First-principles data

According to r²SCAN, of the electrons alone, at long wavelengths, La2 Pb1 S4 (space group I-42d) has a refraction index of 2.880 and an optical birefringence of 0.048.